Calculated properties

Task: estimate the r2SCAN result for SrAg6Al2 [P4/mmm].
Answer: Ag 4d PDOS per atom integrated over occupied states 9.8, mean energy of the filled silver 4d states measured from the Fermi level -4.95 eV, Al 3p PDOS per atom integrated over occupied states 2.8 and mean energy of the filled aluminum 3p states measured from the Fermi level -2.38 eV

Task: estimate the r2SCAN+rVV10 result for Na2Pb3NpSe6 [C2/m].
Answer: Pb 6s PDOS per atom integrated over occupied states 1.9, centroid of the occupied Pb 6s PDOS (E_VBM = 0) -7.09 eV, Pb 6p PDOS per atom integrated over occupied states 1.6, Np 6d PDOS per atom integrated over occupied states 2.3, Np 5f PDOS per atom integrated over occupied states 4.0 and centroid of the occupied Np 5f PDOS (E_VBM = 0) -0.99 eV

Task: estimate the r2SCAN result for Ca3Mg2Ni7 [R-3m].
Answer: Ni 3d PDOS per atom integrated over occupied states 9.0 and mean energy of the filled nickel 3d states measured from the Fermi level -1.56 eV

Q: What does r2SCAN give for Ra3Sc2AmO9 [P-3m1]?
A: The Sc 3d PDOS per atom integrated over occupied states is 1.3, the centroid of the occupied Sc 3d PDOS (E_VBM = 0) is -2.34 eV, the Am 6d PDOS per atom integrated over occupied states is 1.7, the centroid of the occupied Am 6d PDOS (E_VBM = 0) is -3.62 eV, the Am 5f PDOS per atom integrated over occupied states is 5.8 and the centroid of the occupied Am 5f PDOS (E_VBM = 0) is -1.96 eV.